transition-state theory on r²SCAN+rVV10 with PBEsol's prefactor run on Cu/Cu(100), single adatom at a close-packed step with alternating Cu and Ta edge atoms (remark: this method missed its lab check on barriers; the slab's magnetism may be an artefact; the added element's arrangement is assumed; the prefactor is assumed, and may be tenfold off; only a scale, as the barrier is under 3 kT) finished: exchange rate per path for step descent at 400 °C = 3.1e+11 s⁻¹
transition-state theory on PBEsol with r²SCAN+rVV10's prefactor run on single Ir adatom at a B-type step on Ir(111) with Al in every other edge site (remark: the same calculation in r2SCAN+rVV10 missed its lab check on barriers; the adatom is metastable, as it's lower once it enters or rearranges the surface; the added element's arrangement is assumed; the prefactor is assumed, and may be tenfold off; only a scale, as the barrier is under 3 kT) finished: exchange rate per path for step descent at 25 °C = 4.8e+11 s⁻¹, exchange rate per path for step descent at 100 °C = 6.5e+11 s⁻¹, exchange rate per path for step descent at 250 °C = 9.3e+11 s⁻¹, exchange rate per path for step descent at 400 °C = 1.1e+12 s⁻¹
transition-state theory on PBEsol run on a single Rh adatom at an A step (with a square microfacet) of Rh(111) (remark: the same calculation in r2SCAN+rVV10 missed its lab check on barriers; the prefactor is assumed, and may be tenfold off) finished: exchange rate per path for step descent at 25 °C = 57000 s⁻¹, exchange rate per path for step descent at 100 °C = 1.9e+06 s⁻¹, exchange rate per path for step descent at 250 °C = 1.1e+08 s⁻¹, exchange rate per path for step descent at 400 °C = 9.9e+08 s⁻¹